Computed values

reaction in which Br2 in water oxidizes the gallium–phosphorus bond of the GaP model cluster GaCl2(H2O)-PH2, extra explicit H2O: 3, etchant: 1 mol/L, reaction type: multistep oxidation
functional: r2SCAN-D4/SMD//B3LYP-D4
remark: this method missed its lab check; in ωB97M-V/SMD it lies below a neighboring minimum, so is no barrier from that side; includes the metal's uptake of water; the metal may hold too few waters
ΔG(isolated reactants → transition state 2) for cleavage of the Ga–P bond at 25 °C: -147.6 kJ mol⁻¹

gaseous MgClI, name: chloroiodomagnesium
functional: ωB97X-D3(BJ)
ZPVE: 0.062 eV

hydroxylated monoclinic HfO2(-111), with 2.3 terminal OH and 2.3 bridging OH per nm², band of the bend of OH bonded to two Hf (mixed with the Hf-O stretch of OH bonded to two Hf; the 5th highest in wavenumber of 5 such; one mode per cell) at the reacting site after the step O-HfCl3* + H2O → O-HfCl2(OH)* + HCl (earlier: HfCl4 binds at O-H and loses Cl as HCl), 1.3 nm² cell
functional: r2SCAN+rVV10
remark: such values missed their lab check in r2SCAN+rVV10; the product may have lower forms
harm. freq.: 487 cm^-1
harmonic wavenumber after deuteration (H → D): 385 cm^-1

AlAs in F-43m, #216, fully relaxed (111)[11-2] shear deformation
functional: r2SCAN meta-GGA
strain normal to the shear plane at 42% shear strain: -2.5 %
strain normal to the shear plane at 45.5% shear strain: -3.0 %
strain normal to the shear plane at 49% shear strain: -3.5 %

reaction Ti(N(CH3)2)2(NH)Cl* → Ti(N(CH3)2)2(NH)* + Cl* on N/Ti-terminated TiN(100)
functional: r2SCAN+rVV10//rev-vdW-DF2
remark: the same calculation in rev-vdW-DF2 missed its lab check
activation energy (Ea) relative to the adsorbed reactant state: 1.19 eV

gas-phase dissociative ionization e⁻ + ScMe3 → ScMe2 + CH3⁺ + 2 e⁻
functional: CCSD(T)//ωB97X-D3(BJ)
remark: not checked against measurements
0 K thermochemical threshold energy: 12.84 eV

adsorbate-free Ge(001)-(2×1), reaction BH3(g) → BH2* + H* (dissociative adsorption) at the two atoms of one dimer (bare Ge and bare Ge), 2.56 nm² surface cell
functional: transition-state theory on RPBE//r2SCAN+rVV10
remark: r2SCAN+rVV10 missed its lab check on barriers
log10 k (s⁻¹) for barrier crossing from the adsorbed state, 300 °C: 11.7
log10 k (s⁻¹) for barrier crossing from the adsorbed state, 400 °C: 11.9
log10 k (s⁻¹) for barrier crossing from the adsorbed state, 500 °C: 12.0

hydroxyl-terminated α-Al2O3(0001) at a bridging OH coverage of 15.3 nm⁻², Zn atom (bonded to 2 C, and to O of the surface) of intact adsorbed ZnMe2, adsorbed at an areal density of 0.73/nm²
functional: PBEsol ΔSCF on r2SCAN+rVV10 geometries
remark: its lab check passed, but had no case like this; its calibration, in a metal, may not carry over
Zn 2p3/2 core ionization energy (relative to the vacuum level of the surface with no adsorbate, calibrated using one experimental peak): 1026.17 eV

gas-phase dissociation SiCl2(py) → SiCl2 + pyridine, py: pyridine
functional: B2GP-PLYP-D3(BJ)//ωB97X-D3(BJ)
remark: not checked against measurements
0 K bond dissociation energy: 1.08 eV

the aqueous cleavage of the Ge-Si bond of GeHF2-SiH3 (a cluster model of SiGe) by OH⁻, 3 further explicit waters, etchant at 1 mol/L, associative path
functional: ωB97M-V/C-PCM//B3LYP-D4
remark: this method missed its lab check; no saddle was found, so a constrained structure stands in for it
ΔG(isolated reactants → transition state 2) for cleavage of the Ge–Si bond at 25 °C: 74.5 kJ mol⁻¹

beta-Si3N4 in P63/m, interstitial Ta, charge +1, spin 1, about S6 symmetry, nucleus: Si with 4 N at 1.71 to 1.77 Å, 2.82 Å from the atom with the most spin, mean of 6 alike
functional: r2SCAN on HSE06 geometries
remark: the isotropic part lacks core polarization
Fermi-contact hyperfine coupling a for silicon-29: 0.87 MHz
anisotropic part b of the silicon-29 hyperfine interaction (where A∥ = a + 2b): -0.46 MHz

alpha-quartz GeO2, V_Ge defect, most stable geometry for each charge state
functional: DD-r2SCAN
remark: not checked against measurements
(-2/0) transition level above the valence band: 4.81 eV

XeF2 adsorbed on dried amorphous SiO2, with strained, exposed Si and 1.4 free OH per nm², coverage 0.69 per nm², intact
functional: rev-vdW-DF2//r2SCAN+rVV10
remark: the same calculation in r2SCAN+rVV10 missed its lab check; one small patch, and a learned potential made the glass; the surface is metastable, as it has a lower form; at best metastable, as a reacted form is lower in r2SCAN+rVV10
ΔE_ads (negative means binding): -0.77 eV

gas-phase reaction Pt(CH2CHCH2)2 → PtH(CH2CHCH2) + CH2CCH2
functional: transition-state theory on ωB97M-V//PBE0-D3(BJ) with Lindemann falloff
remark: this method missed its lab check on main-group rates; the saddle lies below the separated products; a bond opens before this saddle, over an unknown barrier
log k upper limit (base 10, k in s⁻¹) at 300 °C and 100 Pa N2: -4.4

the aqueous cleavage of the In-O bond of In(OH)2(H2O)-OIn(OH)2(H2O) (a cluster model of In2O3) by HF, 3 further explicit waters, etchant at 1 mol/L, an alternative to the lowest path found, a path on which the metal first binds the new group
functional: LC-ωPBE-D3(BJ)/SMD//B3LYP-D4
remark: this method missed its lab check; the metal has fewer neighbors than in many solids, so may react far more easily than its film; the metal may hold too few waters; ωB97M-V's barriers on metals are below measured ones; forms with a further bridge, which can be much lower, were left out
largest free energy barrier at 25 °C measured from the reactants or any preceding minimum: 57.3 kJ mol⁻¹

YAu2 in I4/mmm, #139
functional: RPBE
a: 3.7905 Å
cell parameter along the c axis: 9.155 Å
experiment: a = 3.691, c = 8.959 Å (MoSi2 type)

Si, Re_i defect, charge 0, spin 1/2, about D2 symmetry, nucleus: Si with 4 Si at 2.32 to 2.39 Å and 1 Re at 2.45 Å, 2.45 Å from the atom with the most spin, mean of 4 alike
functional: HSE06 hybrid DFT
remark: sensitive to the k-mesh; the isotropic part lacks core polarization
weakest principal silicon-29 hyperfine coupling: 0.71 MHz
median-magnitude eigenvalue of A(²⁹Si): 1.24 MHz
²⁹Si principal hyperfine coupling constant of largest magnitude: -28.7 MHz

substrate-free HfO2 film with a thickness of 6 cation layers, cut parallel to the (001) plane of the polar Pca21 crystal, 1×2 slab, polar c axis, OH⁻ and H⁺ adsorbed on the positive and negative faces respectively (2 each), 2 La-for-Hf substitution and 1 O vacancy, counts per 52 Å² cell, dopants mid-slab
functional: one-shot HSE06 on r2SCAN+rVV10 orbitals and geometries
remark: not checked against measurements; the doped film is only metastable; sensitive to the arrangement of H; the k-mesh can miss a band edge
ionization potential of the positively poled surface: 7.32 eV
ionization energy of the negative polar surface: 7.78 eV
electron affinity E_vac − EC on the side with positive bound polarization charge: 1.97 eV
electron affinity E_vac − EC on the side with negative bound polarization charge: 2.43 eV
calculated band gap (counting any surface states): 5.3 eV

coherent epitaxial Ti layer on clean c-TaN(100), 3 atomic layers
functional: r2SCAN+rVV10
remark: includes a change of the substrate itself; a soft, vacancy-free slab, unlike the real crystal; the slab's layers can slide, which moves energies by 0.2 eV
electron work function: 3.73 eV
minimum interatomic distance between the first monolayer and substrate N: 2.19 Å
abs(ms) per atom in the topmost layer, Hirshfeld partitioning: 0.60 μ_B
d-band center (εd) of the topmost layer relative to EF: 1.11 eV

gas-phase dissociative ionization e⁻ + Ga(NMe3) → Ga⁺ + NMe3 + 2 e⁻
functional: ωB97M-V//ωB97X-D3(BJ)
remark: not checked against measurements
0 K thermochemical threshold energy: 6.35 eV

gaseous GaO2⁻, singlet, anion of: gallium dioxide
functional: ωB97X-D3(BJ)
ZPVE: 0.136 eV

regular Si-Si bond near the SiO2/Si(001) interface (model 2), 1.9 Å into the Si from interface 1, total charge 0, reaction: Si-Si + H2O → Si-OH + H-Si
functional: r2SCAN+rVV10
remark: one path at one site in one model; not checked against measurements
IS energy referenced to the separated reactants, neutral site and gas-phase H2O: -0.37 eV
ETS − E(site⁰) − E(H2O, gas): 1.38 eV
EFS relative to neutral site + H2O(g): -0.80 eV

gaseous TiF4(C2H4), name: (ethylene)tetrafluorotitanium
functional: binary-encounter-Bethe (BEB) theory on Hartree-Fock orbitals with an ωB97M-V threshold
remark: not checked against measurements; Hartree-Fock's electronic state may differ from DFT's
total cross section for ionization by electron impact at 12 eV: 0.0834 Å²
total cross section for ionization by electron impact at 15 eV: 0.422 Å²
total cross section for ionization by electron impact at 20 eV: 1.60 Å²
total cross section for ionization by electron impact at 30 eV: 5.07 Å²
total cross section for ionization by electron impact at 50 eV: 8.70 Å²
total cross section for ionization by electron impact at 70 eV: 10.1 Å²

free-standing (-111) slab of monoclinic (P21/c) ZrO2 with 5 cation layers, biaxial strain ε = +1.5%, bare surfaces
functional: r2SCAN+rVV10
remark: not checked against measurements; the k-mesh can miss a band edge
electron affinity from the bulk CBM, averaged over both surfaces: 2.90 eV